DFT results

crystal; case; method; remark; Ni 2p3/2 binding energy shift relative to the substrate peak [eV]; ΔBE_initial(Ni 2p3/2) vs. substrate peak [eV]; final-state contribution to the Ni 2p3/2 core-level shift relative to the substrate peak [eV]
bare NiSi (010) substrate (Pnma axes, b < a, c); "surface Ni atom (bonded to 4 Si, and to Cl of the adsorbate; 0.2 Å above the adsorbate-free surface's top heavy atom) beside reacted GaCl3 (split into Cl2Ga (on Ni and Si) and Cl (on Si)), 0.89 nm⁻² coverage"; r²SCAN ΔSCF on r²SCAN+rVV10 geometries; "its lab check passed, but had no case like this; the thin slab distorts; the surface is metastable, as it has a lower form; other products may be lower"; -0.91; -0.89; -0.02